{"formula": "low-density a-SiO2", "case": "reaction Si-O + H2O → Si-OH + H-O of one molecule with one Si-O bond, single 1.63 Å bond picked for low TS energy, attacked Si 4-fold coordinated by O, leaving O 2-fold coordinated by Si, bond angle at that O 125°", "xc": "r2SCAN+rVV10", "remark": "barely checked against measurements; the glass is a bond-switching model; probably about 0.2 eV too low, to judge by coupled cluster on molecules", "transition state energy ETS (referenced to the free gas and pristine glass) [eV]": 0.39, "ΔE‡ relative to the molecule's lowest minimum beside the bond [eV]": 0.95}